Within SevenNet-0 (machine-learned potential), RbYIn2Br6 (R3) is found to have a polycrystalline shear modulus in the Voigt-Reuss-Hill approximation of 2.36 GPa, an E_VRH of 6.62 GPa, a single-crystal elastic constant C11 of 18.99 GPa, a single-crystal elastic constant C12 of 15.66 GPa, a single-crystal elastic constant C13 of 8.39 GPa and a single-crystal elastic constant C33 of 11.31 GPa.
Pb4CdS5 (I4/m) was studied in PET-OMat-S (machine-learned potential), where its polycrystalline shear modulus in the Voigt-Reuss-Hill approximation equals 23.20 GPa, its E_VRH equals 60.82 GPa, its single-crystal elastic constant C11 equals 96.53 GPa, its single-crystal elastic constant C12 equals 45.12 GPa, its single-crystal elastic constant C13 equals 20.47 GPa and its single-crystal elastic constant C33 equals 117.1 GPa.